Computed values

Task: estimate the GGA-PBEsol result for tetragonal Ga8As5N3 (I4/mmm) (remark: doubtful: the cell and its end members may not have kept one structure).
Answer: ΔH_mix relative to GaN (Fm-3m) and GaAs (Fm-3m) 400.4 meV atom⁻¹

Q: What does BLYP give for Ga8AsN7 (Fm-3m) (remark: doubtful: it includes the strain energy of another functional's geometry)?
A: The ΔH_mix relative to GaN (Fm-3m) and GaAs (Fm-3m) is 243.1 meV atom⁻¹.

Q: What does BLYP give for Ga4As3N (Pm-3m) (remark: doubtful: it includes the strain energy of another functional's geometry)?
A: The ΔH_mix relative to GaN (Fm-3m) and GaAs (Fm-3m) is 296.3 meV atom⁻¹.